First-principles data

- HCOO adsorbed on Ru(0001) precovered with 1.3 chd per nm², 1.59 nm² cell, chd: 1,3-cyclohexadiene: rev-vdW-DF2 (remark: the search may have missed a lower arrangement of the layer) net QTAIM charge on the adsorbate -0.64 e, adsorption-induced work function change -0.13 eV, harmonic ν_max of the adsorbate 2919 cm^-1
- SiH4 on CO-covered, Si-terminated Mo3Si(110) (CO coverage 3.0 nm⁻²), 1.35 nm² cell: rev-vdW-DF2 net QTAIM charge on the adsorbate -0.31 e, adsorption-induced work function change -0.06 eV, harmonic ν_max of the adsorbate 2100 cm^-1
- CCHCHCHCHC on N-precovered Ir(111) (3.9 N/nm²), 1.03 nm² cell: rev-vdW-DF2 (remark: the layer rearranges into a higher form than its reference, and a lower one may exist) net QTAIM charge on the adsorbate -0.60 e, adsorption-induced work function change -0.95 eV, harmonic ν_max of the adsorbate 3048 cm^-1